{"compound": "CaYNi2In4", "space_group": "Amm2", "method": "DFT-r2SCAN", "bulk modulus [GPa]": 77}
{"compound": "Sc5Ru4Ir", "space_group": "P4/mmm, tetragonal", "method": "DFT-r2SCAN", "bulk modulus [GPa]": 157}
{"compound": "Ba4OSe2S", "space_group": "Imma, orthorhombic", "method": "r2SCAN+rVV10", "bulk modulus [GPa]": 46}
{"compound": "CaCo5Zn7", "space_group": "Imm2", "method": "DFT-r2SCAN", "bulk modulus [GPa]": 112}
{"compound": "Sc2O2Se", "space_group": "I4/mmm, tetragonal", "method": "DFT-r2SCAN", "bulk modulus [GPa]": 107}
{"compound": "Y3Ni7P4", "space_group": "C2/m, monoclinic", "method": "DFT-r2SCAN", "bulk modulus [GPa]": 149}
{"compound": "Mg2HfO4", "space_group": "C2/m, monoclinic", "method": "DFT-r2SCAN", "bulk modulus [GPa]": 143}
{"compound": "Sr6Bi2ON", "space_group": "Fm-3m, cubic", "method": "r2SCAN+rVV10", "bulk modulus [GPa]": 47}
{"compound": "Y4Ru3Zn", "space_group": "P4/mmm, tetragonal", "method": "DFT-r2SCAN", "bulk modulus [GPa]": 104}
{"compound": "Sr3GeP4", "space_group": "Pnma", "method": "r2SCAN+rVV10", "bulk modulus [GPa]": 48}
{"compound": "Pd6CuAg2", "space_group": "C2/m, monoclinic", "method": "DFT-r2SCAN", "bulk modulus [GPa]": 159}
{"compound": "Mg3NiRh2Sn3", "space_group": "P-62m, hexagonal", "method": "DFT-r2SCAN", "bulk modulus [GPa]": 104}
{"compound": "BiMn2O2(AsO4)", "space_group": "Pnma, orthorhombic", "method": "r2SCAN+U", "bulk modulus [GPa]": 90}
{"compound": "BaLu2Si3O10", "space_group": "P21/m, monoclinic", "method": "DFT-r2SCAN", "bulk modulus [GPa]": 109}
{"compound": "BaLaGa", "space_group": "P4/nmm, tetragonal", "method": "DFT-r2SCAN", "bulk modulus [GPa]": 25}
{"compound": "RhP3", "space_group": "Im-3", "method": "DFT-r2SCAN", "bulk modulus [GPa]": 162}
{"compound": "RbLuO2", "space_group": "R-3m, rhombohedral", "method": "DFT-r2SCAN", "bulk modulus [GPa]": 94}
{"compound": "Mg3Rh3In2", "space_group": "Pmmm, orthorhombic", "method": "DFT-r2SCAN", "bulk modulus [GPa]": 111}
{"compound": "Mn5Ru", "space_group": "Cmmm, orthorhombic", "method": "DFT-r2SCAN", "bulk modulus [GPa]": 105}
{"compound": "Ta2PtSe4S2", "space_group": "C2/m", "method": "r2SCAN+rVV10", "bulk modulus [GPa]": 46}
{"compound": "SrCaPd4Sn2", "space_group": "P-6m2, hexagonal", "method": "DFT-r2SCAN", "bulk modulus [GPa]": 51}
{"compound": "C8H12MgN2O8", "space_group": "P21/c, monoclinic", "method": "r2SCAN+rVV10", "bulk modulus [GPa]": 34}
{"compound": "Cu2InGaTe4", "space_group": "I-42m", "method": "r2SCAN+rVV10", "bulk modulus [GPa]": 55}
{"compound": "SrCoAsO6", "space_group": "P312, trigonal", "method": "r2SCAN+U", "bulk modulus [GPa]": 116}